compound & case & functional & remark & result \\
\hline
C interstitial near the polar-face interfaces of SiO$_2$ on 4H-SiC, model 3 & 5.4 Å into the 4H-SiC from interface 2, the C face, (000-1), of 4H-SiC against SiO2, bonded to 1 C + 2 Si at charge +2, bonded to 4 Si at charge -2, Fermi level at the VBM of 4H-SiC, against graphite & r2SCAN & one site in one model; not checked against measurements & E^f (q = +2) 4.70 eV; E^f (q = +1) 5.15 eV; E^f (q = 0) 6.30 eV; E^f (q = -1) 8.66 eV \\
α-cristobalite SiO2(101) with 4.9 single silanols per nm² & reaction Mg-O-H* + Zr(NMe2)4 → Mg-O-Zr(NMe2)3* + HNMe2 (next cycle's ligand exchange; following O-H* + MgCp2 → O-Mg(C5H5)* + CpH and then O-Mg(C5H5)* + H2O → O-Mg(OH)* + CpH; the grafted Mg is bonded to two O and one OH of the surface), 1.63 nm² cell & r²SCAN+rVV10 & the starting surface has a lower form & length of the new zirconium–oxygen bond in the reaction product 1.90 angstrom \\
surface reaction WOF_ad → WF_ad + O_ad on Si-terminated WSi$_2$(112) (tetragonal phase) in the presence of 9.6 coadsorbed F per nm² & 1.24 nm² surface supercell & r²SCAN+rVV10//rev-vdW-DF2 & the same calculation in rev-vdW-DF2 missed its lab check on clean surfaces' barriers; the surface itself rearranges; the layer rearranges into a higher form than its reference, and a lower one may exist; the barrier may be too high, as the path starts above the reactants' lowest state; may include a further rebuilding of the surface & activation energy from the adsorbed reactant 1.65 eV \\
F/NH-terminated a-Si$_3$N$_4$ (4.3 F/nm², 4.3 NH/nm²) & etch step (*N)2(*NH)SiF + HF(g) + HF(g) → (*N)(*NH)SiF2 + *NH + HF(g) (HF breaking the Si-N back bond (to *N), with a second HF as the proton's relay), cleavage of the 1.80 Å bond of the Si initially coordinated by F at 1.59 Å and N at 1.69, 1.80 and 1.84 Å, cell area 1.16 nm² & RPBE//r²SCAN+rVV10 & not checked against measurements; a ligand bridges two atoms, which the equation doesn't show; its edge-sharing tetrahedra may be unusually reactive; one patch of a glass that a learned potential made; one site of one small amorphous model; the surface is metastable, as it has a lower form & ΔE$_{rxn}$ with reactants and products at infinite separation 0.28 eV \\
Mo-for-Si substitution at the (101) twin interface in MnP-type NiSi & A = 1.01 nm² per solute & r2SCAN & not checked against measurements; the fracture surfaces are metastable; may depend strongly on the coverage & solute-induced change in the work of separation per solute atom in the Rice-Wang model, lowest-energy site on either fracture surface (negative = embrittling) 0.13 eV; change in work of separation per area, solute in the most favourable surface site on either side of the fracture 0.02 J/m^2; free surface segregation energy E$_{seg}$ (bulk NiSi substitutional reference, solute in its lowest-energy site on either fracture surface, exothermic negative) -1.11 eV \\
fluorinated β-Ga2O3(010), with 11.6 F per nm² & reaction Ga* + 3 F* + 2 NH3(g) → Ga vacancy + GaF(NH2)2(g) + 2 HF(g) at a top Ga atom (originally bonded to 3 F and 2 O), 1.37 nm² cell & RPBE//r²SCAN+rVV10 & r2SCAN+rVV10 missed its lab check on which materials etch; the surface is metastable, as it has a lower form & net reaction energy per atom removed 3.01 eV \\
hydroxylated monoclinic HfO2(001), with 7.6 bridging OH per nm² & band of the antisymmetric Hf-O stretch of O bonded to three Hf (mixed with the Hf-O stretch of O bonded to two Hf; the 3rd highest in wavenumber of 3 such; one mode per cell) at the reacting site after the step O-H* + (O)2HfCl2* → (O)3HfCl* + HCl (earlier: HfCl4 binds at O-H and loses Cl as HCl, then the grafted group loses Cl as HCl to another O-H; one surface proton had also moved), 1.1 nm² cell & rev-vdW-DF2 & the product may have lower forms & average length of the stretching bonds 2.070 angstrom \\
P diffusion along the Cu(111)/Si-terminated 3C-SiC(111) coincidence interface & 13:9 coincidence cell, rotation angle 13.9°, SiC strained by -1.4% and -1.4% & RPBE & the same calculation in r2SCAN missed its lab check; an idealized interface & activation energy for diffusion along [$\bar{1}$01] (including any defect formation energy) 1.94 eV; activation energy for diffusion along [1$\bar{2}$1] (including any defect formation energy) 1.94 eV \\
gas-phase ion-pair formation e⁻ + TiCl3(hmds) → TiCl2(hmds)⁺ (rearranged) + Cl⁻ + e⁻ & hmds: bis(trimethylsilyl)amido & B2GP-PLYP-D3(BJ)//ωB97X-D3(BJ) & not checked against measurements & 0 K thermochemical limit for the reaction 6.97 eV \\
CH$_3$C(CH$_3$)NH_ads → CH$_3$C(CH$_3$)N_ads + H_ads on aluminum-terminated NiAl(100) & - & harmonic transition-state theory on optB88-vdW//rev-vdW-DF2 & the same calculation in rev-vdW-DF2 missed its lab check on barriers & log₁₀ of the forward rate constant k$_f$ (s⁻¹) at 200 °C 0.8; log₁₀ of the forward rate constant k$_f$ (s⁻¹) at 300 °C 3.3; log₁₀ of the forward rate constant k$_f$ (s⁻¹) at 400 °C 5.1; log10(k$_{rev}$/s⁻¹) at 300 °C, per site at unit coverages -1.6; log10 of the fraction of gas-phase collisions with the surface that lead to reaction at 300 °C 0.0 \\
SiH$_3$CH$_3$* → CH$_3$* + SiH$_3$* on Si-terminated Mo$_3$Si(110) with 8.9 preadsorbed Si atoms/nm² & 1.35 nm² surface supercell & RPBE//rev-vdW-DF2 & the surface itself rearranges; it binds differently on the clean surface & transition-state destabilization relative to the clean surface, both energies referenced to the gas (positive = less stable) 1.59 eV \\
amorphous In-Ga-Zn oxide (In:Ga:Zn = 5:1:3) & O vacancy (charge 0) & r2SCAN & not checked against measurements; a learned potential made the glass; with the core hole its sign may differ; some sites may ionize in a larger cell; some sites aren't minima in HSE06 & initial-state O 1s binding energy shift (averaged over O atoms within 4 Å of the defect, relative to the same atoms in the defect-free structure, mean of 21 sites) 0.01 eV; initial-state O 1s binding energy shift (averaged over O atoms within 4 Å of the defect, relative to the same atoms in the defect-free structure, minimum of 21 sites) -0.15 eV; O 1s core-level shift ΔE$_B$ in the initial-state approximation, averaged over all O within 4 Å of the defect and referenced to those atoms without the defect (highest value among 21 sites) 0.13 eV; 1σ dispersion of the initial-state O 1s binding energy shift among 21 sites, averaged per site over O within 4 Å of the defect, relative to the same atoms without the defect 0.07 eV \\
slab of Si(110) whose top-layer atoms are each capped with one H & etch step (*Si)(*SiH)SiBr2 + HBr(g) → (*SiH)SiBr3 + *SiH (HBr breaking the Si-Si back bond; once the site has reacted with 1 HBr), 1.25 nm² supercell & r²SCAN+rVV10 & - & ZPE correction to E$_a$ (adsorbed state → TS) -0.03 eV; vibrational zero-point correction to the saddle-point energy relative to the infinitely separated reactants 0.00 eV; ΔZPE for reactant adsorption 0.03 eV; ZPE(product) − ZPE(separated reactants) 0.08 eV \\
Ga vacancy near the interface of a HfO$_2$ layer on a GaN(0001) substrate & 4.2 Å into the GaN from interface 2, the N face, (000-1), of GaN against HfO2, at a site bonded to 4 N, Fermi level at the VBM of GaN, against α-Ga & r2SCAN & one site in one model; the defect moves or rebonds away from this site; includes a wider rearrangement of the stack; not converged with the cell's size; not checked against measurements & E^f (q = +4) 5.38 eV \\
amorphous Ga-Zn oxide (Ga:Zn = 2:1) & Zn atom (bonded to 4 O; 2.42 Å from the defect) at interstitial H (charge +1; as a hydroxyl; nearest metals Zn at 2.4 Å, Ga at 2.5 Å, Ga at 2.8 Å, Ga at 2.8 Å and Ga at 2.9 Å) & HSE06 on r²SCAN geometries & such values missed their lab check; a learned potential made the glass; includes a lasting rearrangement of the glass & nuclear quadrupole coupling constant C_Q of ⁶⁷Zn -26.5 MHz \\
amorphous In-Ga-Zn-O (In:Ga:Zn = 4:2:3) & Ga atom (with a share of the trapped electrons; neighbours O at 1.84, 1.90 and 2.02 Å; nearest metal Zn at 2.50 Å; 1.49 Å from the defect) at an O vacancy (charge 0; the missing O was bonded to 1 In, 1 Ga and 2 Zn; nearest metals Ga at 1.5 Å, Zn at 1.7 Å, Zn at 2.1 Å, In at 2.4 Å and Zn at 3.4 Å) & HSE06 ΔSCF on r²SCAN geometries & not checked against measurements; a learned potential made the glass & XPS chemical shift ΔE$_b$ of the Ga 2p level relative to its mean in the defect-free film -0.52 eV \\